Calculated properties

| Compound | Space group | Case | Theory | Remark | Result |
|---|---|---|---|---|---|
| Si(111) surface with each outermost Si atom capped by one Cl atom | - | C atom (in C2H6In; bonded to 3 H and In; one of 2 alike) of reacted InMe3 (split into C2H6ClIn (with Cl from the slab, with no bond to the surface) and CH3 (on Si)), θ = 0.87 nm⁻² | r²SCAN on r²SCAN+rVV10 geometries | other products may be lower | C Bader charge (ground state) -0.41 e; Q_Bader of C (final state, incl. core-hole charge) -1.20 e; Bader electron gain ΔN of the adsorbate in response to core ionization (overestimates the transferred charge) 0.16 |
| α-Al2O3 | R-3c | C on Al's site next to interstitial H, charge +2, atom: C with 3 O at 1.29 Å, part of the defect | r2SCAN | - | net Bader charge on C in the ground state 2.32 e |